With r2SCAN meta-GGA, we obtain for the point defect Sn_Mg in tetragonal Ga2TiMg (space group P4/mmm, No. 123) (substitution level 1/8) a cell parameter a of 4.090 Å, a c-axis length of 3.918 Å, an average distance from the dopant site to its 12 nearest neighbors of 2.887 Å and an atomic volume change ΔΩ/Ω0 of 1.261 %.
With r2SCAN meta-GGA, we obtain for TaIrCo (space group P63/mmc) a cell parameter a of 4.232 Å, a c-axis length of 5.330 Å, a ρ_calc of 17.35 g/cm^3, a mean nearest-neighbour (NN) spacing of 2.517 Å and a shortest interatomic distance d_min of 2.444 Å.
With r2SCAN meta-GGA, we obtain for trigonal BiCs2F6 (space group P-3m1, No. 164) a cell parameter a of 6.505 Å and a c-axis length of 5.019 Å.
With HSE06 hybrid DFT, we obtain for P substituting for N in RuCd2C6N6 (space group P-31m) (1 in 18) a cell parameter a of 6.493 Å, a c-axis length of 6.576 Å, an average nearest-neighbor distance at the doped site of 1.594 Å and an atomic volume change ΔΩ/Ω0 of 2.466 %.
With r2SCAN meta-GGA, we obtain for the point defect As_Te in tetragonal Al2GeTe (space group I-42d, No. 122) (substitution level 1/10) a cell parameter a of 5.953 Å, a c-axis length of 11.91 Å, an average distance from the dopant site to its 4 nearest neighbors of 2.498 Å and an atomic volume change ΔΩ/Ω0 of -1.405 %.
Calculations on the point defect Ni_Au in trigonal In3Au2PtSc3 (space group P31m, No. 157) (substitution level 1/6) with r2SCAN meta-GGA yield a cell parameter a of 7.569 Å, a c-axis length of 3.588 Å, an average distance from the dopant site to its 9 nearest neighbors of 2.807 Å and an atomic volume change ΔΩ/Ω0 of -1.115 %.
With r2SCAN meta-GGA, we obtain for the point defect Si_Ge in hexagonal Fe6BGe2 (space group P-62m, No. 189) (substitution level 1/6) a cell parameter a of 6.263 Å, a c-axis length of 2.982 Å, an average distance from the dopant site to its 9 nearest neighbors of 2.419 Å and an atomic volume change ΔΩ/Ω0 of -1.004 %.
With r2SCAN meta-GGA, we obtain for the point defect Co_Al in hexagonal AlNb4C3 (space group P6_3/mmc, No. 194) (16.7% Co doping) a cell parameter a of 3.141 Å, a c-axis length of 24.20 Å, an average distance from the dopant site to its 12 nearest neighbors of 2.996 Å and an atomic volume change ΔΩ/Ω0 of -0.400 %.
With r2SCAN meta-GGA, we obtain for the point defect Sc_Zr (site 1 of 3) in monoclinic TiZr6C7 (space group C2/m, No. 12) (substitution level 1/18) a cell parameter a of 5.713 Å, a b of 3.298 Å, a c-axis length of 18.89 Å, an average distance from the dopant site to its 6 nearest neighbors of 2.356 Å and an atomic volume change ΔΩ/Ω0 of -0.158 %.
Calculations on cubic VAu3Se4 (space group P-43m, No. 215) with HSE06 hybrid DFT yield a cell parameter a of 6.055 Å, a ρ_calc of 7.165 g/cm^3, a mean nearest-neighbour (NN) spacing of 2.450 Å and an average distance from Au to its 4 nearest neighbors of 2.553 Å.
With r2SCAN+D3(BJ), we obtain for P substituting for Te (site 4 of 4) in Hf4PtSe6Te4 (space group P3m1) (8.33% P) a cell parameter a of 3.822 Å, a c-axis length of 31.24 Å, an average distance from the dopant site to its 3 nearest neighbors of 2.536 Å and an atomic volume change ΔΩ/Ω0 of -1.523 %.
With r2SCAN+rVV10, we obtain for the point defect S_Br (site 1 of 4) in orthorhombic molybdenum(III) bromide (MoBr3) (space group Pmmn, No. 59) (substitution level 1/24) a cell parameter a of 6.105 Å, a b of 11.36 Å, a c-axis length of 6.575 Å, an average distance from the dopant site to its 2 nearest neighbors of 2.310 Å and an atomic volume change ΔΩ/Ω0 of -0.822 %.
Calculations on Sn substituting for Ge in MnCo2Ge (space group Fm-3m) (1 in 8) with r2SCAN meta-GGA yield a cell parameter a of 5.720 Å, an average distance from the dopant site to its 8 nearest neighbors of 2.545 Å and an atomic volume change ΔΩ/Ω0 of 1.840 %.
With DFT (PBEsol), we obtain for the point defect Hf_La (site 2 of 2) in rhombohedral ZrLa2CaO6 (space group R3, No. 146) (substitution level 1/6) a cell parameter a of 5.876 Å, a c-axis length of 14.44 Å, an average distance from the dopant site to its 6 nearest neighbors of 2.124 Å and an atomic volume change ΔΩ/Ω0 of -2.415 %.
Calculations on MgSc6Ir5 (space group Immm) with r2SCAN meta-GGA yield a cell parameter a of 4.605 Å, a b of 6.439 Å, a c-axis length of 13.87 Å, a ρ_calc of 10.14 g/cm^3, a mean nearest-neighbour (NN) spacing of 2.787 Å and a shortest interatomic distance d_min of 2.770 Å.
With r2SCAN meta-GGA, we obtain for SnGe2 (space group Cmcm) a cell parameter a of 4.178 Å, a b of 22.23 Å, a c-axis length of 6.902 Å, a ρ_calc of 5.471 g/cm^3, a mean nearest-neighbour (NN) spacing of 2.540 Å and a shortest distance between non-H atoms of 2.476 Å.
Calculations on hexagonal Sc4C2SbP (space group P-6m2, No. 187) with r2SCAN meta-GGA yield a cell parameter a of 3.420 Å and a c-axis length of 13.41 Å.
With r2SCAN meta-GGA, we obtain for Ta substituting for In in wurtzite InAs (space group P63mc) (1 in 18) a cell parameter a of 4.310 Å, a c-axis length of 7.080 Å, an average distance from the dopant site to its 4 nearest neighbors of 2.540 Å and an atomic volume change ΔΩ/Ω0 of -0.001 %.
With DFT (PBEsol), we obtain for orthorhombic Ga3Au4Ba2Sb (space group C222, No. 21) a cell parameter a of 6.640 Å, a b of 6.670 Å and a c-axis length of 10.44 Å.
Calculations on the point defect Bi_Sn in monoclinic Sn2GeS2Se4 (space group C2/m, No. 12) (substitution level 1/6) with r2SCAN+D3(BJ) yield a cell parameter a of 13.80 Å, a b of 3.715 Å, a c-axis length of 8.874 Å, an average distance from the dopant site to its 6 nearest neighbors of 2.757 Å and an atomic volume change ΔΩ/Ω0 of 1.418 %.
Calculations on the point defect Ge_C (site 2 of 4) in trigonal Al4Nb7TiC4 (space group P3m1, No. 156) (25% Ge doping) with r2SCAN meta-GGA yield a cell parameter a of 3.076 Å, a c-axis length of 29.73 Å, an average distance from the dopant site to its 6 nearest neighbors of 2.772 Å and an atomic volume change ΔΩ/Ω0 of 5.234 %.
With r2SCAN meta-GGA, we obtain for CoAl3 (space group P-3m1) a cell parameter a of 2.790 Å, a c-axis length of 8.285 Å, a ρ_calc of 4.158 g/cm^3, a mean nearest-neighbour (NN) spacing of 2.531 Å and a shortest interatomic distance d_min of 2.444 Å.
With r2SCAN meta-GGA, we obtain for the point defect Cu_Ir (site 1 of 4) in tetragonal Ir9HfSc2 (space group P4/mmm, No. 123) (substitution level 1/18) a cell parameter a of 3.925 Å, a c-axis length of 11.73 Å, an average distance from the dopant site to its 12 nearest neighbors of 2.754 Å and an atomic volume change ΔΩ/Ω0 of -0.541 %.
Calculations on the point defect Co_Ni in monoclinic Ni2LaMgSi2 (space group C2/m, No. 12) (substitution level 1/8) with r2SCAN meta-GGA yield a cell parameter a of 7.088 Å, a b of 4.093 Å, a c-axis length of 7.002 Å, an average distance from the dopant site to its 7 nearest neighbors of 2.434 Å and an atomic volume change ΔΩ/Ω0 of -0.178 %.